* B1 AlN, -2% biaxial strain in the (111) plane: DFT (PBEsol) strain energy Es 15.93 meV per atom, average in-plane stress (tensile positive) -15.83 GPa
* Ge₃C₂S₂ (P3), +3% biaxial strain in the (0001) plane: r2SCAN meta-GGA strain energy Es 3.598 meV per atom, average in-plane stress (tensile positive) 0.976 GPa, DOS within ~0.4 eV of EF 0.152 states/eV per atom
* Zn₅CdO₆ (Cm), -4.5% biaxial strain in the (010) plane, other dimensions held: DFT (PBE) (remark: doubtful) strain energy Es 49.07 meV per atom
* Sn2Si3 (Cm), +1% biaxial strain in the (001) plane: DFT (PBEsol) strain energy Es 1.854 meV per atom, average in-plane stress (tensile positive) 1.160 GPa
* FeSrNO₂ (P4/mmm), -1% biaxial strain in the (001) plane: SevenNet-0 (machine-learned potential) strain energy Es 1.457 meV per atom, average in-plane stress (tensile positive) -1.987 GPa
* ordered Ga₀.₅Al₀.₅P (R3m), +2.4% biaxial strain in the (0001) plane: DFT (PBE) strain energy Es 13.33 meV per atom, average in-plane stress (tensile positive) 4.048 GPa
* Mo2S3Se (P3m1), +3% uniaxial strain along [1-100], other dimensions held: PBE+D3(BJ) strain energy Es 10.31 meV per atom, σ (uniaxial, tension positive) 5.966 GPa
* Rb4GaVF12 (P-3m1), +3% uniaxial strain along [0001], other dimensions held: r2SCAN+D3(BJ) strain energy Es 0.989 meV per atom, σ (uniaxial, tension positive) 0.575 GPa
* Sn2MgO3 (P4/nmm), -0.75% biaxial strain in the (001) plane: rev-vdW-DF2 strain energy Es 1.387 meV per atom, average in-plane stress (tensile positive) -1.546 GPa
* TiO₂ (Fd-3m), -1.6% uniaxial strain along [001]: PET-MAD-S 1.6 (machine-learned potential) strain energy Es 0.575 meV per atom, σ (uniaxial, tension positive) -0.454 GPa
* spinel Rh₂CuSe₄, -1.6% biaxial strain in the (001) plane: MACE-MPA-0 (machine-learned potential) strain energy Es 4.286 meV per atom, average in-plane stress (tensile positive) -2.142 GPa
* ordered RuGe₀.₂₅Si₀.₇₅ (R3), +1.5% uniaxial strain along [0001]: MACE-MPA-0 (machine-learned potential) strain energy Es 2.888 meV per atom, σ (uniaxial, tension positive) 4.428 GPa